HISS predicts that near-interface C_Si in SiO2/4H-SiC (polar faces) (2.3 Å into the amorphous SiO2 from interface 2, the C face, (000-1), of 4H-SiC against SiO2, at a site bonded to 4 O, Fermi level at the VBM of 4H-SiC, against graphite and Si) (remark: one site in one model; not checked against measurements) has an E^f (q = +1) of 7.60 eV.
RPBE//rev-vdW-DF2 gives SiH3SiH2 on Rh(211) with 3.7 preadsorbed Si atoms per nm² (simulation cell of 1.07 nm² in the surface plane) (remark: the same calculation in rev-vdW-DF2 missed its lab check on clean surfaces; a bond is so stretched that an adsorbate may be little more than its pieces; a pose with a barely broken bond is lower; an adsorbed state may be short-lived) an E_f (vs. SiH4(g), H2(g)) of -1.61 eV.
DFT-r2SCAN gives the neutral Zr vacancy in zirconium disilicide (space group Cmcm, no. 63) (chemical potentials bounded by the elemental phases or spontaneous vacancy formation, competing compounds not considered) (remark: not checked against measurements) a defect formation energy (Zr-rich) of 3.19 eV and a defect formation energy (Si-rich) of 1.60 eV.
rev-vdW-DF2 predicts that SiHI2 adsorbed on Co/Si-terminated CoSi(100) precovered with 0.6 iPr-dad per nm² (1.56 nm² cell, iPr-dad: 1,4-diisopropyl-1,4-diazabutadiene) (remark: this method missed its lab check on clean surfaces; an adsorbed state may be short-lived) has a formation energy relative to HI(g), SiH4(g) and H2(g) of -3.93 eV.
HISS gives a P vacancy near the interface of Al2O3 on In-terminated InP(001) (1.9 Å into the InP from interface 2, the lower cation-terminated (001) face of InP against Al2O3, at a site bonded to 4 In, Fermi level at the VBM of InP, against black P) (remark: one site in one model; includes a wider rearrangement of the stack; not checked against measurements) an E^f (q = 0) of 2.31 eV.
rev-vdW-DF2 predicts that CH3C(CH3)NCCH3* on Al-terminated NiAl(100) (remark: this method missed its lab check) has a formation energy relative to CH4(g), NH3(g) and H2(g) of 3.34 eV.
rev-vdW-DF2 predicts that Al(CH3CH(CH2)CH3)2Cp adsorbed on Al/Cu-terminated η2-CuAl(001) (axes b < c < a) (remark: this method missed its lab check; an adsorbate's ring lies on the surface, and has nearly left its metal) has a formation energy relative to gas-phase Al(CH3CH(CH2)CH3)2Cp of -1.76 eV and a formation energy with Al(s), CH4(g) and H2(g) as reference states of 9.14 eV.
DFT-r2SCAN gives a single aluminum vacancy near the interface of fully strained Al0.5Ga0.5N on (0001)-oriented GaN (4.1 Å into the Al0.5Ga0.5N from interface 1, the Ga face, (0001), of GaN against Al0.5Ga0.5N, at a site bonded to 4 N, Fermi level at the VBM of GaN, against fcc Al) (remark: one site in one model; a broken-symmetry spin state; not checked against measurements) an E^f (q = +1) of 9.30 eV.
rev-vdW-DF2 predicts that CCHCHCHCHC(ads) on the mixed Si–Ti termination of C54-TiSi2(131) (unit cell edges a < b < c) (remark: this method missed its lab check) has an E_f (vs. CH4(g), H2(g)) of 6.24 eV.
r²SCAN+rVV10//rev-vdW-DF2 predicts that Ir(cyclo[C(CH2CH2)CHCHCHCH])(cod) adsorbed on Ir(100) (cod: 1,5-cyclooctadiene) (remark: the same calculation in rev-vdW-DF2 missed its lab check; an adsorbate's ring lies on the surface, and has nearly left its metal) has a formation energy with Ir(s), CH4(g) and H2(g) as reference states of 12.02 eV.
HISS gives a Ga vacancy near the interface of SiO2 on the polar faces of GaN (3.3 Å inside GaN from interface 1 (GaN Ga face (0001) against SiO2), bonded to 4 N, EF at the top of the GaN valence band, μ_Ga = μ(α-Ga)) (remark: one site in one model; a hybrid's energy for a metal is a doubtful reference; not checked against measurements) an E^f (q = 0) of 7.47 eV and an E^f (q = -1) of 8.98 eV.
DFT-HSE06 predicts that nitrogen vacancy near the interface of (1-100)-oriented GaN with Si3N4 (3.4 Å into the GaN from interface 2, at a site bonded to 4 Ga, Fermi level at the VBM of GaN, against N2 molecules) (remark: one site in one model; not checked against measurements) has an E^f (q = +1) of 1.14 eV, an E^f (q = 0) of 3.99 eV and an E^f (q = -1) of 6.96 eV.
DFT-HSE06 predicts that V_O defect in amorphous Ga-Sn-Zn oxide, Ga/Sn/Zn = 1/2/4 (site-averaged, Fermi level at the conduction band minimum (n-type limit), ½O2 reference) (remark: a learned potential made the glass; not checked against measurements; some of its traps are shallow in r2SCAN, and may ionise in a larger cell) has a defect formation energy E^f[X^q] for q = 0 of 3.37 eV.
rev-vdW-DF2 gives HfH(cyclo[CCHCHCHCH])(NH) adsorbed on Hf/N-terminated HfN(100) (remark: this method missed its lab check) a formation energy taking Hf(s), CH4(g), NH3(g) and H2(g) as the reference states of 2.03 eV.
DFT-HSE06 gives extra O atom at an interstitial site near the amorphous Al2O3/amorphous SiO2 interface (0.9 Å into amorphous Al2O3 from interface 2, bonded to 4 Al at charge +2 and to 4 Al at charge -2, EF at the VBM of amorphous Al2O3, O2 molecule reference) (remark: one site in one model; the defect moves or rebonds away from this site; a charge may be bound only by the small cell; not checked against measurements) an E^f (q = -1) of 2.72 eV.
rev-vdW-DF2 predicts that CHOH adsorbed on (0001)-oriented ruthenium after prior adsorption of 1.3 C₅H₅ groups per nm² (simulation cell of 1.59 nm² in the surface plane) (remark: this method missed its lab check on clean surfaces; an adsorbed state may be short-lived) has a formation energy relative to CH4(g), H2O(g) and H2(g) of 1.16 eV.
DFT-HSE06 gives zinc substituting for hafnium near the interface of amorphous HfO2 on amorphous InGa3Zn2O8 (1.3 Å into amorphous HfO2 from interface 2, site bonded to 6 O, EF at the VBM of amorphous InGa3Zn2O8, vs hcp Zn and hcp Hf) (remark: one site in one model; a hybrid's energy for a metal is a doubtful reference; not checked against measurements) an E^f (q = 0) of 9.82 eV and an E^f (q = -1) of 11.03 eV.
HISS gives Mo on Si's site near the interface of amorphous SiO2 on monolayer MoS2 (6.9 Å into the amorphous SiO2 from interface 2, at a site bonded to 4 O, Fermi level at the VBM of monolayer MoS2, against bcc Mo and Si) (remark: one site in one model; includes a wider rearrangement of the stack; a hybrid's energy for a metal is a doubtful reference; not checked against measurements) an E^f (q = -1) of 8.77 eV.
rev-vdW-DF2 predicts that AlH2(N(CH3)3) adsorbed on Al/Cu-terminated θ-CuAl2(101) (remark: this method missed its lab check) has a formation energy taking Al(s), CH4(g), NH3(g) and H2(g) as the reference states of 1.38 eV.
optB88-vdW//rev-vdW-DF2 gives CH3C(O)CC(CH3)O on Mo(110) with 11.4 preadsorbed O atoms per nm² (simulation cell of 1.75 nm² in the surface plane) (remark: the same calculation in rev-vdW-DF2 missed its lab check on clean surfaces; the layer has a lower arrangement that the search missed) a formation energy relative to CH4(g), H2O(g) and H2(g) of 3.59 eV.
HISS gives interstitial O near the interface of amorphous HfO2 on amorphous InGaZn4O7 (0.5 Å into the amorphous InGaZn4O7 from interface 1, bonded to 1 Ga + 1 In + 2 Zn at charge 0, bonded to 1 Ga + 1 In + 2 Zn at charge -2, Fermi level at the VBM of amorphous InGaZn4O7, against O2 molecules) (remark: one site in one model; includes a wider rearrangement of the stack; the defect moves or rebonds away from this site; not checked against measurements) an E^f (q = 0) of 0.36 eV, an E^f (q = -1) of 3.25 eV and an E^f (q = -2) of 5.36 eV.
HISS gives interstitial H close to the a-SiO2/(-201)-oriented β-Ga2O3 interface (1.6 Å into the amorphous SiO2 from interface 2, bonded to 1 O at charge +1, bonded to 1 Ga at charge -1, Fermi level at the VBM of β-Ga2O3, against H2 molecules) (remark: one site in one model; its depth differs with its charge; not checked against measurements) an E^f (q = +1) of -4.95 eV.
DFT-HSE06 gives one incorporated water molecule, molecular or as an OH pair, in amorphous In-Zn-O with atomic ratio In:Zn = 2:1 (at a site beside a void where it rests at charge 0 as two hydroxyls, with O bonded to In at 2.26 Å, In at 2.27 Å, In at 2.31 Å, and O bonded to Zn at 1.99 Å, In at 2.18 Å, Zn at 2.25 Å, Fermi level at the conduction band minimum, against water vapour) (remark: a learned potential made the glass; not checked against measurements, and a related check on crystals missed; without dispersion; one site in one model) a defect formation energy E^f[X^q] for q = 0 of -1.61 eV.
r²SCAN+rVV10//rev-vdW-DF2 gives Mo(HBr)NBr3 adsorbed on Mo/N-terminated β-Mo2N(001) (remark: the same calculation in rev-vdW-DF2 missed its lab check; some starts fell apart, so it may be short-lived) a formation energy taking Mo(s), HBr(g), NH3(g) and H2(g) as the reference states of -6.34 eV.
rev-vdW-DF2 predicts that CH2CNCH on Co/Si-terminated CoSi2(110) (remark: this method missed its lab check) has a formation energy relative to CH4(g), NH3(g) and H2(g) of 3.75 eV.
HISS gives H interstitial near the o-HfO2(100)/a-SiO2 interface (6.4 Å into the amorphous SiO2 from interface 1, bonded to 1 O at charge +1, bonded to 1 Si at charge -1, Fermi level at the VBM of orthorhombic HfO2, against H2 molecules) (remark: one site in one model; not checked against measurements) an E^f (q = +1) of -3.08 eV.
r²SCAN+rVV10//rev-vdW-DF2 gives atomic Si adsorbed on Si-terminated MnP-type RhSi(011) (axes b < a < c) precovered with 12.6 Si per nm² (simulation cell of 1.58 nm² in the surface plane) (remark: the same calculation in rev-vdW-DF2 missed its lab check on clean surfaces; the surface itself rearranges; the search may have missed a lower arrangement of the layer) an E_f (vs. SiH4(g), H2(g)) of -0.13 eV and a ΔΔE_ads vs. clean surface (positive = weaker binding) of 0.33 eV.
DFT-r2SCAN gives interstitial H near the interface of amorphous Al2O3 on β-Ga2O3(-201) (4.7 Å into the amorphous Al2O3 from interface 1, bonded to 1 O at charge +1, bonded to 2 Al at charge -1, Fermi level at the VBM of β-Ga2O3, against H2 molecules) (remark: one site in one model; not checked against measurements) an E^f (q = 0) of 2.68 eV and an E^f (q = -1) of 5.34 eV.
HSE06 (relaxed in HSE06) gives oxygen vacancy (V_O) in a-SnO2 (site-averaged, Fermi level at the conduction band minimum (n-type limit), ½O2 reference) (remark: a learned potential made the glass; not checked against measurements) a defect formation energy E^f[X^q] for q = +2 of 1.68 eV.
rev-vdW-DF2 gives cyclo[C(CH2O)CHCHCHCH] adsorbed on Pt(111) (remark: this method missed its lab check) a formation energy relative to H2O(g), CH4(g) and H2(g) of 6.00 eV.
RPBE//rev-vdW-DF2 gives SiH3 on Si-terminated tetragonal WSi2(112) with 4.0 N(CH3)2 nm⁻² preadsorbed (simulation cell of 1.24 nm² in the surface plane) (remark: the same calculation in rev-vdW-DF2 missed its lab check on clean surfaces) an E_f (vs. SiH4(g), H2(g)) of 0.38 eV.
rev-vdW-DF2 gives atomic H on the (110) facet of IrAl terminated by both Al and Ir, precovered with 15.6 Al per square nanometre (simulation cell of 1.02 nm² in the surface plane) (remark: this method missed its lab check on clean surfaces) a H2(g)-referenced formation energy of -0.19 eV and a ΔΔE_ads vs. clean surface (positive = weaker binding) of 0.43 eV.